Calculations on Cu on Si's site in diamond cubic Si (Fd-3m) (charge -1) with r²SCAN (remark: rough, as its electronic state depends on the k-points) yield a distance between Cu and its nearest Si neighbour of 2.27 Å, an interatomic distance r(Cu–Si) to the 2nd through 3rd closest Si atoms of 2.28 Å and a Cu–Si distance (4th nearest Si atom) of 2.30 Å.